First-principles data

Crystal; System; Method; Remark; Result
(Ba, Ta)-codoped t-HfO₂ (P42/nmc) with dopants on 6.25% and 12.5% of cation sites, respectively; zero pressure, one Hf₂₆Ta₄Ba₂O₆₄ SQS; r²SCAN+rVV10; "not checked against measurements; the tetragonal cell is distorted, and is tetragonal only on average"; calculated band gap (counting any defect levels) 3.80 eV
reaction Cu(P(CH3)3)(acac)* → Cu(CH3C(O)CHC(CH2)O)(P(CH3)3)* + H* on Cu(111); acac: acetylacetonate; harmonic transition-state theory on r²SCAN+rVV10//rev-vdW-DF2; the same calculation in rev-vdW-DF2 missed its lab check on barriers; "lg(k_fwd/s⁻¹) at 200 °C 4.2; lg(k_fwd/s⁻¹) at 300 °C 5.6; lg(k_fwd/s⁻¹) at 400 °C 6.6; base-10 logarithm of the per-site reverse rate constant in s⁻¹ at 300 °C and unit coverages 6.0; log10 of the reaction probability per incident gas molecule at 300 °C 0.0"